Crystal; Space group; Case; observed; Functional; Remark; Surface energy [J/m²]
WTa; P2/m; (010)-oriented surface, thickness t = 11.3 Å; -; DFT-PBEsol; -; 3.09
WTi; Cmmm; (010)-oriented surface, thickness t = 6.8 Å; -; PET-OMAD-S (machine-learned potential); -; 2.48
Zr2Ni; I4/mcm; (101) surface, 6.0 Å film; -; DFT-PBEsol; -; 1.96
indium phosphide; -; (110)-oriented surface, thickness t = 6.2 Å; surface energy = 0.86 J/m² (single crystal, (110) face, indentation bend fracture); PW91; doubtful: it includes the strain energy of another functional's geometry; 0.63
TiZrGe2Si2; C2; (100)-oriented surface, thickness t = 8.8 Å; -; DFT-PBE; -; 1.41
TiHf2N3; P-3m1; (10-10)-oriented surface, thickness t = 5.5 Å; -; DFT-PBE; -; 2.54
cuprite-type silver oxide; -; (111)-oriented surface, thickness t = 5.4 Å; -; BLYP; doubtful: it includes the strain energy of another functional's geometry; 0.34
niobium monohydride; I4/mmm; (001)-oriented surface, thickness t = 7.9 Å; -; DFT (LDA); doubtful: it includes the strain energy of another functional's geometry; 2.88